Relaxed structures from a DFT study of B on Si's site at the threading edge (a-type) dislocation in SiC (P63mc)

They can include metastable forms and reference structures, such as a clean host or a free molecule. Learned potentials proposed many of the starting structures, and made any amorphous part.

The defect in the perfect supercell (BC240Si239, charge -1), relaxed in r2SCAN:
480
Lattice="15.3883 -15.992 0 15.3883 15.992 0 0 0 10.0766" pbc="T T T"
Si 15.388 -10.675 -0.001
Si 4.605 -2.659 -0.001
Si 26.171 -2.659 -0.001
B 0 0 0.009
C 0 0 1.775
C 13.851 -13.33 1.886
C 16.925 -13.329 1.886
C 12.313 -10.665 1.887
C 15.388 -10.664 1.888
C 18.463 -10.665 1.887
C 7.694 -7.996 1.887
C 10.773 -7.998 1.887
C 13.85 -7.998 1.887
C 16.927 -7.998 1.888
C 20.004 -7.998 1.887
C 6.154 -5.329 1.887
C 9.233 -5.331 1.887
C 12.311 -5.332 1.887
C 15.388 -5.332 1.887
C 18.466 -5.332 1.887
C 21.544 -5.331 1.887
C 24.622 -5.33 1.887
C 4.614 -2.664 1.888
C 7.692 -2.665 1.887
C 10.771 -2.666 1.887
C 13.849 -2.666 1.887
C 16.927 -2.666 1.887
C 20.006 -2.666 1.887
C 23.084 -2.665 1.887
C 26.162 -2.664 1.888
C 3.074 0 1.886
C 6.151 0 1.887
C 9.231 0 1.887
C 12.31 0 1.887
C 15.388 0 1.887
C 18.467 0 1.887
C 21.546 0 1.887
C 24.626 0 1.887
C 27.702 0 1.886
C 4.614 2.664 1.887
C 7.692 2.665 1.887
C 10.771 2.666 1.887
C 13.849 2.666 1.887
C 16.927 2.666 1.887
C 20.006 2.666 1.887
C 23.084 2.665 1.887
C 26.163 2.664 1.887
C 6.154 5.33 1.887
C 9.233 5.331 1.887
C 12.311 5.332 1.887
C 15.388 5.332 1.887
C 18.466 5.332 1.887
C 21.544 5.331 1.887
C 24.622 5.33 1.887
C 7.694 7.996 1.887
C 10.773 7.998 1.887
C 13.85 7.998 1.887
C 16.927 7.998 1.887
C 20.004 7.998 1.887
C 12.313 10.666 1.887
C 15.388 10.665 1.887
C 18.464 10.666 1.887
C 13.851 13.33 1.886
C 16.926 13.33 1.886
Si 15.388 -14.25 2.484
Si 13.853 -11.563 2.517
Si 16.924 -11.563 2.517
Si 9.233 -8.886 2.518
Si 12.312 -8.891 2.518
Si 15.388 -8.891 2.518
Si 18.465 -8.891 2.518
Si 21.543 -8.886 2.518
Si 7.692 -6.218 2.518
Si 10.771 -6.221 2.518
Si 13.849 -6.223 2.518
Si 16.927 -6.223 2.518
Si 20.006 -6.222 2.518
Si 23.085 -6.218 2.518
Si 6.149 -3.551 2.518
Si 9.23 -3.554 2.518
Si 12.309 -3.555 2.518
Si 15.388 -3.555 2.518
Si 18.467 -3.555 2.518
Si 21.547 -3.554 2.518
Si 24.627 -3.551 2.518
Si 1.508 -0.871 2.484
Si 4.603 -0.885 2.517
Si 7.687 -0.887 2.518
Si 10.769 -0.888 2.518
Si 13.849 -0.889 2.518
Si 16.928 -0.889 2.518
Si 20.008 -0.888 2.518
Si 23.089 -0.887 2.518
Si 26.173 -0.885 2.517
Si 29.268 -0.871 2.484
Si 3.069 1.772 2.515
Si 6.149 1.776 2.518
Si 9.23 1.777 2.518
Si 12.309 1.777 2.518
Si 15.388 1.778 2.518
Si 18.467 1.777 2.518
Si 21.547 1.777 2.518
Si 24.627 1.776 2.518
Si 27.708 1.772 2.516
Si 4.613 4.438 2.518
Si 7.692 4.442 2.518
Si 10.771 4.443 2.518
Si 13.849 4.444 2.518
Si 16.927 4.444 2.518
Si 20.006 4.443 2.518
Si 23.084 4.442 2.518
Si 26.164 4.438 2.518
Si 9.234 7.109 2.518
Si 12.312 7.111 2.518
Si 15.388 7.111 2.518
Si 18.465 7.111 2.518
Si 21.543 7.109 2.518
Si 10.776 9.778 2.518
Si 13.851 9.779 2.518
Si 16.925 9.779 2.518
Si 20.001 9.778 2.518
Si 12.32 12.448 2.517
Si 15.388 12.449 2.515
Si 18.457 12.448 2.517
C 15.388 -14.223 4.396
C 13.851 -11.555 4.414
C 16.926 -11.555 4.414
C 9.233 -8.885 4.413
C 12.311 -8.887 4.413
C 15.388 -8.887 4.413
C 18.465 -8.887 4.413
C 21.544 -8.885 4.413
C 7.693 -6.219 4.413
C 10.771 -6.22 4.413
C 13.849 -6.221 4.413
C 16.927 -6.221 4.413
C 20.005 -6.22 4.413
C 23.084 -6.219 4.413
C 6.153 -3.552 4.413
C 9.232 -3.554 4.413
C 12.31 -3.554 4.413
C 15.388 -3.554 4.413
C 18.466 -3.554 4.413
C 21.545 -3.554 4.413
C 24.624 -3.553 4.413
C 1.531 -0.884 4.396
C 4.611 -0.887 4.414
C 7.691 -0.888 4.413
C 10.77 -0.888 4.413
C 13.849 -0.889 4.413
C 16.928 -0.889 4.413
C 20.006 -0.888 4.413
C 23.085 -0.888 4.413
C 26.165 -0.887 4.414
C 29.245 -0.884 4.396
C 3.076 1.776 4.412
C 6.154 1.777 4.413
C 9.232 1.777 4.413
C 12.31 1.777 4.413
C 15.388 1.777 4.413
C 18.466 1.777 4.413
C 21.545 1.777 4.413
C 24.623 1.777 4.413
C 27.7 1.776 4.412
C 4.616 4.441 4.413
C 7.694 4.442 4.413
C 10.772 4.443 4.413
C 13.85 4.443 4.413
C 16.927 4.443 4.413
C 20.005 4.443 4.413
C 23.083 4.442 4.413
C 26.161 4.441 4.413
C 9.234 7.108 4.413
C 12.311 7.109 4.413
C 15.388 7.109 4.413
C 18.465 7.109 4.413
C 21.543 7.108 4.413
C 10.774 9.775 4.413
C 13.85 9.775 4.413
C 16.926 9.775 4.413
C 20.003 9.775 4.413
C 12.315 12.442 4.414
C 15.388 12.44 4.412
C 18.462 12.442 4.414
Si 13.857 -13.339 5.038
Si 16.92 -13.339 5.038
Si 12.315 -10.668 5.038
Si 15.388 -10.669 5.038
Si 18.462 -10.668 5.038
Si 7.694 -7.996 5.037
Si 10.773 -7.999 5.037
Si 13.85 -8 5.037
Si 16.926 -8 5.037
Si 20.003 -7.999 5.037
Si 6.153 -5.328 5.037
Si 9.232 -5.331 5.037
Si 12.31 -5.333 5.037
Si 15.388 -5.333 5.037
Si 18.466 -5.333 5.037
Si 21.545 -5.331 5.037
Si 24.624 -5.328 5.037
Si 4.61 -2.662 5.038
Si 7.69 -2.665 5.037
Si 10.77 -2.666 5.037
Si 13.849 -2.666 5.037
Si 16.928 -2.666 5.037
Si 20.007 -2.666 5.037
Si 23.086 -2.665 5.037
Si 26.166 -2.662 5.038
Si 0 0 5.035
Si 3.063 0 5.038
Si 6.147 0 5.038
Si 9.229 0 5.037
Si 12.309 0 5.037
Si 15.388 0 5.036
Si 18.468 0 5.037
Si 21.548 0 5.037
Si 24.629 0 5.038
Si 27.713 0 5.038
Si 4.61 2.662 5.037
Si 7.69 2.664 5.037
Si 10.77 2.666 5.037
Si 13.849 2.666 5.036
Si 16.928 2.666 5.036
Si 20.007 2.666 5.037
Si 23.087 2.664 5.037
Si 26.166 2.662 5.037
Si 6.152 5.328 5.037
Si 9.232 5.331 5.037
Si 12.31 5.333 5.037
Si 15.388 5.333 5.037
Si 18.466 5.333 5.037
Si 21.545 5.331 5.037
Si 24.624 5.328 5.037
Si 7.694 7.996 5.037
Si 10.773 7.999 5.037
Si 13.85 8.001 5.037
Si 16.927 8.001 5.037
Si 20.004 7.999 5.037
Si 12.314 10.668 5.038
Si 15.388 10.669 5.037
Si 18.463 10.668 5.038
Si 13.856 13.339 5.038
Si 16.92 13.339 5.038
C 13.854 -13.337 6.93
C 16.922 -13.337 6.93
C 12.312 -10.666 6.927
C 15.388 -10.664 6.926
C 18.464 -10.666 6.927
C 7.694 -7.996 6.926
C 10.772 -7.998 6.926
C 13.85 -7.998 6.926
C 16.927 -7.998 6.926
C 20.004 -7.998 6.926
C 6.154 -5.33 6.926
C 9.232 -5.331 6.926
C 12.31 -5.331 6.926
C 15.388 -5.332 6.926
C 18.466 -5.332 6.926
C 21.544 -5.331 6.926
C 24.623 -5.33 6.926
C 4.614 -2.664 6.926
C 7.693 -2.665 6.926
C 10.771 -2.665 6.926
C 13.849 -2.666 6.926
C 16.927 -2.666 6.926
C 20.006 -2.665 6.926
C 23.084 -2.665 6.926
C 26.163 -2.664 6.926
C 0 0 6.911
C 3.066 0.001 6.93
C 6.15 0.001 6.927
C 9.23 0 6.926
C 12.31 0 6.926
C 15.388 0 6.926
C 18.467 0 6.926
C 21.546 0 6.926
C 24.626 0 6.927
C 27.71 0.001 6.93
C 4.613 2.663 6.925
C 7.692 2.665 6.926
C 10.771 2.666 6.926
C 13.849 2.666 6.926
C 16.927 2.666 6.926
C 20.006 2.666 6.926
C 23.084 2.665 6.926
C 26.163 2.663 6.925
C 6.154 5.329 6.926
C 9.233 5.331 6.926
C 12.311 5.332 6.926
C 15.388 5.332 6.926
C 18.466 5.332 6.926
C 21.544 5.331 6.926
C 24.622 5.329 6.926
C 7.694 7.996 6.926
C 10.773 7.998 6.926
C 13.85 7.998 6.926
C 16.927 7.998 6.926
C 20.003 7.998 6.926
C 12.314 10.666 6.927
C 15.388 10.665 6.925
C 18.463 10.666 6.926
C 13.856 13.336 6.93
C 16.92 13.336 6.93
Si 12.321 -12.45 7.559
Si 15.388 -12.447 7.562
Si 18.456 -12.45 7.559
Si 10.776 -9.778 7.557
Si 13.851 -9.779 7.558
Si 16.925 -9.779 7.558
Si 20.001 -9.778 7.557
Si 9.234 -7.109 7.556
Si 12.311 -7.111 7.557
Si 15.388 -7.111 7.557
Si 18.465 -7.111 7.557
Si 21.543 -7.109 7.557
Si 4.613 -4.438 7.558
Si 7.692 -4.442 7.557
Si 10.771 -4.443 7.556
Si 13.849 -4.444 7.556
Si 16.927 -4.444 7.556
Si 20.006 -4.443 7.557
Si 23.085 -4.442 7.557
Si 26.164 -4.438 7.558
Si 3.07 -1.772 7.562
Si 6.149 -1.776 7.558
Si 9.23 -1.777 7.557
Si 12.309 -1.777 7.556
Si 15.388 -1.777 7.556
Si 18.467 -1.777 7.556
Si 21.547 -1.777 7.557
Si 24.627 -1.776 7.558
Si 27.706 -1.773 7.562
Si 1.511 0.872 7.598
Si 4.602 0.885 7.559
Si 7.687 0.888 7.557
Si 10.768 0.889 7.556
Si 13.849 0.889 7.556
Si 16.928 0.889 7.556
Si 20.008 0.889 7.556
Si 23.09 0.888 7.557
Si 26.175 0.885 7.559
Si 29.265 0.872 7.598
Si 6.149 3.55 7.557
Si 9.23 3.554 7.556
Si 12.309 3.555 7.556
Si 15.388 3.556 7.556
Si 18.467 3.555 7.556
Si 21.547 3.554 7.556
Si 24.628 3.55 7.557
Si 7.692 6.218 7.556
Si 10.771 6.222 7.556
Si 13.85 6.223 7.556
Si 16.927 6.223 7.556
Si 20.005 6.222 7.556
Si 23.085 6.218 7.556
Si 9.234 8.886 7.557
Si 12.313 8.891 7.557
Si 15.388 8.892 7.557
Si 18.464 8.891 7.557
Si 21.543 8.886 7.557
Si 13.854 11.564 7.559
Si 16.923 11.565 7.559
Si 15.388 14.247 7.598
C 12.325 -12.456 9.452
C 18.452 -12.456 9.452
C 15.388 -12.441 9.453
C 10.777 -9.779 9.452
C 13.851 -9.776 9.452
C 16.926 -9.776 9.452
C 20 -9.779 9.452
C 9.234 -7.11 9.451
C 12.311 -7.109 9.451
C 15.388 -7.109 9.451
C 18.465 -7.109 9.451
C 21.542 -7.11 9.451
C 4.615 -4.439 9.452
C 7.693 -4.442 9.451
C 10.771 -4.443 9.451
C 13.849 -4.443 9.451
C 16.927 -4.443 9.451
C 20.005 -4.443 9.451
C 23.083 -4.442 9.451
C 26.162 -4.439 9.452
C 3.075 -1.776 9.453
C 6.152 -1.777 9.452
C 9.231 -1.777 9.451
C 12.31 -1.777 9.451
C 15.388 -1.777 9.451
C 18.467 -1.777 9.451
C 21.545 -1.777 9.451
C 24.625 -1.777 9.452
C 27.701 -1.776 9.453
C 1.437 0.83 9.491
C 29.34 0.829 9.491
C 4.594 0.885 9.452
C 7.686 0.888 9.452
C 10.769 0.888 9.451
C 13.849 0.889 9.451
C 16.928 0.889 9.451
C 20.008 0.888 9.451
C 23.091 0.888 9.452
C 26.183 0.885 9.452
C 6.15 3.551 9.451
C 9.231 3.554 9.451
C 12.31 3.555 9.451
C 15.388 3.555 9.451
C 18.467 3.555 9.451
C 21.546 3.554 9.451
C 24.627 3.551 9.452
C 7.692 6.218 9.451
C 10.772 6.222 9.451
C 13.85 6.222 9.451
C 16.927 6.222 9.451
C 20.005 6.222 9.451
C 23.084 6.218 9.451
C 9.233 8.885 9.451
C 12.313 8.892 9.452
C 15.388 8.891 9.452
C 18.463 8.892 9.452
C 21.544 8.885 9.451
C 13.858 11.571 9.452
C 16.919 11.571 9.452
C 15.388 14.333 9.491
Si 13.874 -13.377 10.072
Si 16.902 -13.377 10.072
Si 12.319 -10.678 10.074
Si 18.457 -10.678 10.074
Si 7.694 -7.996 10.075
Si 10.774 -8.002 10.075
Si 13.85 -8.002 10.075
Si 16.927 -8.002 10.075
Si 20.003 -8.002 10.075
Si 6.151 -5.328 10.075
Si 9.231 -5.332 10.075
Si 12.31 -5.333 10.075
Si 15.388 -5.334 10.075
Si 18.467 -5.333 10.075
Si 21.545 -5.332 10.075
Si 24.626 -5.328 10.075
Si 7.689 -2.664 10.075
Si 10.769 -2.666 10.075
Si 13.849 -2.666 10.075
Si 16.928 -2.666 10.075
Si 20.007 -2.665 10.075
Si 23.088 -2.664 10.075
Si 3.022 0.004 10.072
Si 6.136 0.001 10.074
Si 9.226 0.001 10.075
Si 12.308 0 10.075
Si 15.388 0 10.075
Si 18.469 0 10.075
Si 21.551 0.001 10.075
Si 24.64 0.001 10.074
Si 27.755 0.004 10.072
Si 4.604 2.658 10.074
Si 7.688 2.664 10.075
Si 10.769 2.666 10.075
Si 13.849 2.667 10.075
Si 16.928 2.667 10.075
Si 20.007 2.666 10.075
Si 23.089 2.664 10.075
Si 26.173 2.658 10.074
Si 6.151 5.327 10.075
Si 9.232 5.332 10.075
Si 12.311 5.333 10.075
Si 15.388 5.334 10.075
Si 18.466 5.333 10.075
Si 21.545 5.332 10.075
Si 24.625 5.327 10.075
Si 7.695 7.995 10.075
Si 10.775 8.002 10.075
Si 13.851 8.003 10.075
Si 16.926 8.003 10.075
Si 20.002 8.002 10.075
Si 12.321 10.677 10.074
Si 15.388 10.677 10.074
Si 18.456 10.678 10.074
Si 13.881 13.373 10.072
Si 16.896 13.374 10.072

The defect in the perfect supercell (BC240Si239, net moment 1 μB), relaxed in r2SCAN:
480
Lattice="15.3883 -15.992 0 15.3883 15.992 0 0 0 10.0766" pbc="T T T"
Si 10.772 -7.997 -0.001
Si 9.232 -5.329 -0.001
Si 15.389 -5.335 -0.001
Si 18.466 -5.335 -0.001
Si 21.543 -5.333 -0.001
Si 24.622 -5.329 -0.001
Si 7.692 -2.662 -0.001
Si 16.927 -2.668 -0.001
Si 20.005 -2.667 -0.001
Si 23.083 -2.665 -0.001
Si 26.163 -2.661 -0.001
Si 21.545 0 -0.001
Si 24.624 0.001 -0.001
Si 23.083 2.666 -0.001
Si 7.694 7.995 -0.001
Si 20.005 8.001 -0.001
Si 12.313 10.668 -0.001
Si 15.389 10.67 -0.001
Si 18.466 10.669 -0.001
Si 16.928 13.339 -0.001
C 13.849 -13.328 1.887
C 16.927 -13.339 1.866
C 12.31 -10.663 1.887
C 15.39 -10.669 1.887
C 18.465 -10.669 1.887
C 7.693 -7.994 1.888
C 10.771 -7.997 1.888
C 13.85 -8.001 1.888
C 16.927 -8.002 1.888
C 20.004 -8.001 1.888
C 6.154 -5.326 1.888
C 9.232 -5.33 1.888
C 12.311 -5.333 1.888
C 15.389 -5.335 1.888
C 18.466 -5.335 1.888
C 21.544 -5.333 1.888
C 24.623 -5.33 1.888
C 4.614 -2.659 1.888
C 7.693 -2.663 1.888
C 10.772 -2.666 1.888
C 13.85 -2.668 1.888
C 16.927 -2.668 1.888
C 20.005 -2.668 1.888
C 23.083 -2.666 1.888
C 26.162 -2.663 1.888
C 0.008 0.006 1.868
C 3.07 0.006 1.868
C 6.152 0.001 1.888
C 9.232 0 1.888
C 12.31 -0.001 1.888
C 15.389 -0.001 1.888
C 18.466 -0.001 1.888
C 21.544 -0.001 1.888
C 24.623 0 1.888
C 27.703 0.001 1.889
C 4.617 2.664 1.887
C 7.695 2.665 1.887
C 10.773 2.665 1.888
C 13.85 2.665 1.888
C 16.927 2.665 1.888
C 20.005 2.665 1.888
C 23.082 2.665 1.888
C 26.16 2.665 1.887
C 6.156 5.329 1.887
C 9.234 5.331 1.887
C 12.312 5.332 1.887
C 15.389 5.332 1.887
C 18.466 5.332 1.888
C 21.543 5.332 1.888
C 24.62 5.331 1.888
C 7.695 7.995 1.888
C 10.774 7.998 1.888
C 13.851 7.999 1.887
C 16.927 7.999 1.887
C 20.004 7.999 1.887
C 12.313 10.666 1.888
C 15.389 10.665 1.887
C 18.466 10.665 1.887
C 13.853 13.334 1.888
C 16.928 13.331 1.887
Si 15.392 -14.217 2.516
Si 13.849 -11.554 2.519
Si 16.927 -11.568 2.518
Si 9.232 -8.884 2.519
Si 12.31 -8.887 2.519
Si 15.389 -8.893 2.519
Si 18.465 -8.893 2.519
Si 21.544 -8.887 2.519
Si 7.692 -6.216 2.519
Si 10.771 -6.22 2.519
Si 13.85 -6.224 2.519
Si 16.927 -6.225 2.519
Si 20.005 -6.224 2.519
Si 23.084 -6.22 2.519
Si 9.231 -3.552 2.519
Si 12.31 -3.555 2.519
Si 15.388 -3.557 2.519
Si 18.466 -3.557 2.519
Si 21.544 -3.555 2.519
Si 24.624 -3.552 2.519
Si 6.151 -3.547 2.52
Si 1.539 -0.878 2.516
Si 4.603 -0.877 2.519
Si 7.689 -0.886 2.52
Si 10.77 -0.888 2.519
Si 13.849 -0.89 2.519
Si 16.927 -0.89 2.519
Si 20.006 -0.89 2.519
Si 23.085 -0.888 2.519
Si 26.165 -0.885 2.52
Si 29.251 -0.877 2.519
Si 3.073 1.774 2.516
Si 6.154 1.778 2.519
Si 9.232 1.777 2.519
Si 12.311 1.777 2.519
Si 15.389 1.776 2.519
Si 18.466 1.776 2.519
Si 21.544 1.777 2.519
Si 24.622 1.777 2.519
Si 27.701 1.778 2.519
Si 4.616 4.438 2.519
Si 7.695 4.441 2.518
Si 10.773 4.443 2.518
Si 13.85 4.443 2.518
Si 16.927 4.443 2.518
Si 20.005 4.443 2.519
Si 23.082 4.443 2.519
Si 26.16 4.442 2.519
Si 9.235 7.108 2.519
Si 12.312 7.11 2.518
Si 15.389 7.11 2.518
Si 18.466 7.11 2.518
Si 21.543 7.11 2.519
Si 10.774 9.776 2.519
Si 13.851 9.777 2.519
Si 16.928 9.777 2.518
Si 20.004 9.777 2.518
Si 12.315 12.445 2.52
Si 15.391 12.445 2.519
Si 18.465 12.445 2.519
C 15.389 -14.215 4.408
C 13.848 -11.552 4.412
C 16.927 -11.569 4.418
C 9.231 -8.884 4.413
C 12.309 -8.887 4.413
C 15.389 -8.894 4.414
C 18.465 -8.894 4.414
C 21.545 -8.887 4.413
C 7.691 -6.216 4.414
C 10.77 -6.22 4.413
C 13.85 -6.225 4.414
C 16.927 -6.226 4.414
C 20.005 -6.225 4.414
C 23.084 -6.22 4.414
C 9.231 -3.553 4.414
C 12.31 -3.556 4.414
C 15.388 -3.558 4.414
C 18.466 -3.558 4.414
C 21.545 -3.556 4.414
C 24.624 -3.552 4.414
C 6.151 -3.548 4.414
C 1.539 -0.883 4.409
C 4.601 -0.877 4.42
C 7.689 -0.886 4.414
C 10.77 -0.889 4.414
C 13.849 -0.891 4.414
C 16.927 -0.891 4.414
C 20.006 -0.891 4.414
C 23.085 -0.889 4.414
C 26.166 -0.886 4.415
C 29.254 -0.877 4.421
C 3.077 1.777 4.408
C 6.156 1.778 4.412
C 9.233 1.777 4.413
C 12.311 1.776 4.413
C 15.389 1.776 4.413
C 18.466 1.776 4.413
C 21.544 1.776 4.413
C 24.621 1.777 4.413
C 27.699 1.778 4.412
C 4.618 4.439 4.412
C 7.696 4.442 4.413
C 10.773 4.442 4.413
C 13.85 4.442 4.413
C 16.927 4.442 4.413
C 20.004 4.442 4.413
C 23.081 4.442 4.413
C 26.159 4.442 4.413
C 9.235 7.108 4.413
C 12.312 7.109 4.413
C 15.389 7.109 4.413
C 18.466 7.109 4.413
C 21.542 7.109 4.413
C 10.775 9.776 4.414
C 13.851 9.776 4.413
C 16.927 9.776 4.413
C 20.003 9.776 4.413
C 12.316 12.444 4.414
C 15.39 12.442 4.412
C 18.465 12.442 4.412
Si 13.854 -13.332 5.038
Si 12.311 -10.666 5.038
Si 15.392 -10.677 5.04
Si 18.463 -10.678 5.04
Si 7.692 -7.994 5.037
Si 10.771 -7.998 5.037
Si 13.85 -8.004 5.038
Si 16.927 -8.006 5.039
Si 20.004 -8.005 5.038
Si 6.152 -5.325 5.037
Si 9.231 -5.33 5.037
Si 12.31 -5.334 5.037
Si 15.388 -5.337 5.038
Si 18.466 -5.337 5.038
Si 21.544 -5.334 5.038
Si 24.624 -5.33 5.038
Si 4.609 -2.654 5.039
Si 7.69 -2.662 5.038
Si 10.77 -2.666 5.037
Si 13.849 -2.668 5.037
Si 16.927 -2.669 5.038
Si 20.006 -2.668 5.038
Si 23.085 -2.666 5.038
Si 26.165 -2.662 5.038
Si 6.144 0.002 5.04
Si 9.229 0 5.038
Si 12.309 -0.001 5.037
Si 15.388 -0.002 5.037
Si 18.466 -0.002 5.037
Si 21.545 -0.001 5.038
Si 24.626 0 5.038
Si 27.711 0.002 5.04
Si 4.612 2.659 5.037
Si 7.693 2.664 5.037
Si 10.772 2.665 5.037
Si 13.85 2.665 5.037
Si 16.927 2.665 5.037
Si 20.005 2.665 5.037
Si 23.083 2.665 5.037
Si 26.162 2.664 5.038
Si 6.155 5.326 5.037
Si 9.234 5.33 5.037
Si 12.312 5.331 5.037
Si 15.389 5.332 5.037
Si 18.466 5.332 5.037
Si 21.543 5.331 5.037
Si 24.621 5.33 5.037
Si 7.695 7.994 5.037
Si 10.774 7.998 5.037
Si 13.851 7.999 5.037
Si 16.927 7.999 5.036
Si 20.004 7.999 5.037
Si 12.315 10.667 5.037
Si 15.39 10.668 5.036
Si 18.465 10.667 5.036
Si 13.858 13.339 5.039
Si 16.928 13.336 5.035
Si 16.927 -13.358 5.076
Si 0.024 0.013 5.077
Si 3.054 0.013 5.077
C 13.849 -13.328 6.923
C 12.311 -10.665 6.926
C 15.395 -10.685 6.927
C 18.459 -10.685 6.927
C 7.692 -7.993 6.926
C 10.771 -7.998 6.926
C 13.852 -8.006 6.926
C 16.927 -8.006 6.927
C 20.002 -8.006 6.926
C 6.15 -5.322 6.926
C 9.232 -5.33 6.926
C 12.311 -5.335 6.926
C 15.389 -5.336 6.926
C 18.466 -5.336 6.927
C 21.543 -5.335 6.926
C 24.623 -5.329 6.926
C 7.69 -2.662 6.926
C 10.771 -2.666 6.926
C 13.85 -2.668 6.926
C 16.927 -2.669 6.926
C 20.005 -2.668 6.926
C 23.084 -2.666 6.926
C 26.165 -2.661 6.927
C 4.603 -2.644 6.926
C 6.135 0.005 6.927
C 9.227 0.001 6.926
C 12.309 -0.001 6.926
C 15.388 -0.001 6.926
C 18.466 -0.001 6.926
C 21.546 -0.001 6.926
C 24.628 0.001 6.927
C 27.719 0.005 6.927
C 4.616 2.663 6.922
C 7.694 2.665 6.926
C 10.772 2.665 6.926
C 13.85 2.666 6.926
C 16.927 2.665 6.926
C 20.005 2.665 6.926
C 23.082 2.665 6.926
C 26.161 2.665 6.926
C 6.155 5.327 6.926
C 9.234 5.331 6.926
C 12.312 5.332 6.926
C 15.389 5.333 6.926
C 18.466 5.333 6.926
C 21.543 5.332 6.926
C 24.62 5.331 6.926
C 7.695 7.994 6.926
C 10.774 7.999 6.926
C 13.851 8 6.925
C 16.927 8 6.925
C 20.004 8 6.926
C 12.316 10.67 6.926
C 15.39 10.669 6.925
C 18.465 10.668 6.925
C 13.864 13.348 6.926
C 16.928 13.336 6.921
C 16.927 -13.433 6.959
C 0.1 0.064 6.963
C 2.977 0.064 6.964
Si 15.411 -12.489 7.556
Si 18.443 -12.489 7.556
Si 12.316 -12.445 7.557
Si 10.773 -9.776 7.557
Si 13.856 -9.79 7.558
Si 16.927 -9.792 7.557
Si 19.999 -9.79 7.558
Si 9.232 -7.107 7.557
Si 12.312 -7.114 7.557
Si 15.389 -7.116 7.558
Si 18.465 -7.116 7.558
Si 21.542 -7.114 7.558
Si 4.609 -4.427 7.557
Si 7.691 -4.438 7.557
Si 10.771 -4.444 7.557
Si 13.85 -4.446 7.557
Si 16.927 -4.447 7.558
Si 20.005 -4.446 7.558
Si 23.083 -4.444 7.558
Si 26.163 -4.438 7.557
Si 6.146 -1.77 7.556
Si 9.23 -1.776 7.557
Si 12.31 -1.778 7.557
Si 15.388 -1.779 7.557
Si 18.466 -1.779 7.557
Si 21.545 -1.778 7.557
Si 24.625 -1.776 7.557
Si 27.709 -1.769 7.556
Si 3.054 -1.734 7.556
B 1.54 0.863 7.567
Si 4.569 0.885 7.556
Si 7.681 0.888 7.557
Si 10.768 0.888 7.557
Si 13.848 0.888 7.557
Si 16.927 0.888 7.557
Si 20.006 0.888 7.557
Si 23.087 0.888 7.557
Si 26.174 0.888 7.557
Si 29.286 0.886 7.556
Si 6.15 3.546 7.556
Si 9.232 3.552 7.557
Si 12.311 3.554 7.557
Si 15.389 3.555 7.557
Si 18.466 3.555 7.557
Si 21.544 3.554 7.557
Si 24.623 3.552 7.557
Si 7.693 6.216 7.557
Si 10.773 6.221 7.557
Si 13.85 6.222 7.557
Si 16.927 6.222 7.557
Si 20.004 6.222 7.557
Si 23.082 6.221 7.557
Si 9.234 8.885 7.557
Si 12.314 8.891 7.557
Si 15.389 8.891 7.557
Si 18.465 8.891 7.557
Si 21.541 8.891 7.557
Si 13.858 11.566 7.557
Si 16.928 11.561 7.556
Si 15.413 14.259 7.556
C 1.54 0.883 9.327
C 15.387 -12.446 9.449
C 18.467 -12.446 9.448
C 3.075 -1.773 9.448
C 4.617 0.89 9.449
C 29.238 0.89 9.45
C 16.928 11.556 9.45
C 15.392 14.219 9.448
C 12.311 -12.44 9.451
C 10.772 -9.774 9.451
C 13.851 -9.779 9.452
C 16.927 -9.78 9.451
C 20.003 -9.779 9.452
C 9.233 -7.107 9.452
C 12.312 -7.111 9.452
C 15.389 -7.112 9.452
C 18.465 -7.112 9.452
C 21.542 -7.111 9.452
C 4.615 -4.435 9.451
C 7.694 -4.44 9.452
C 10.773 -4.443 9.452
C 13.85 -4.445 9.452
C 16.927 -4.445 9.452
C 20.004 -4.445 9.452
C 23.082 -4.443 9.452
C 26.161 -4.44 9.452
C 6.155 -1.774 9.451
C 9.233 -1.777 9.452
C 12.311 -1.778 9.452
C 15.389 -1.778 9.452
C 18.466 -1.778 9.452
C 21.544 -1.778 9.452
C 24.622 -1.777 9.452
C 27.7 -1.774 9.451
C 7.692 0.888 9.452
C 10.771 0.888 9.452
C 13.85 0.888 9.452
C 16.927 0.888 9.452
C 20.005 0.888 9.452
C 23.083 0.888 9.452
C 26.162 0.888 9.452
C 6.155 3.552 9.451
C 9.234 3.554 9.451
C 12.311 3.555 9.451
C 15.389 3.555 9.451
C 18.466 3.555 9.451
C 21.543 3.555 9.452
C 24.621 3.554 9.452
C 7.694 6.218 9.451
C 10.773 6.221 9.451
C 13.85 6.222 9.451
C 16.927 6.223 9.451
C 20.005 6.222 9.451
C 23.082 6.221 9.452
C 9.233 8.885 9.452
C 12.312 8.889 9.451
C 15.389 8.89 9.451
C 18.466 8.89 9.451
C 21.543 8.889 9.451
C 13.851 11.557 9.451
Si 16.927 -13.359 10.038
Si 0.025 0.021 10.04
Si 3.053 0.021 10.04
Si 13.852 -13.329 10.075
Si 12.312 -10.665 10.075
Si 15.391 -10.674 10.074
Si 18.463 -10.674 10.074
Si 7.693 -7.993 10.075
Si 13.851 -8.002 10.075
Si 16.927 -8.004 10.075
Si 20.003 -8.002 10.075
Si 6.154 -5.324 10.075
Si 12.311 -5.333 10.075
Si 4.612 -2.654 10.075
Si 10.771 -2.665 10.075
Si 13.85 -2.667 10.075
Si 6.148 0.004 10.075
Si 9.23 0.001 10.075
Si 12.31 0 10.075
Si 15.388 -0.001 10.075
Si 18.466 -0.001 10.075
Si 27.706 0.005 10.075
Si 4.613 2.662 10.075
Si 7.693 2.665 10.075
Si 10.772 2.666 10.075
Si 13.85 2.666 10.075
Si 16.927 2.666 10.075
Si 20.005 2.666 10.075
Si 26.162 2.665 10.075
Si 6.154 5.327 10.075
Si 9.233 5.331 10.075
Si 12.311 5.333 10.075
Si 15.389 5.333 10.075
Si 18.466 5.333 10.075
Si 21.543 5.333 10.075
Si 24.621 5.331 10.075
Si 10.773 7.999 10.075
Si 13.85 8.001 10.075
Si 16.927 8.001 10.075
Si 13.855 13.339 10.075
